{"compound": "SiV₂MoO₁₀", "space_group": "P4̄, #81", "system": "2D sheet, 1L", "method": "vdW-DF-C09", "E_vac − E_VBM [eV]": 8.42}
{"compound": "(100) lithium hafnate surface", "space_group": "C2/m, #12", "system": "film 18.7 angstroms in thickness", "method": "HSE06@PBE", "E_vac − E_VBM [eV]": 7.16}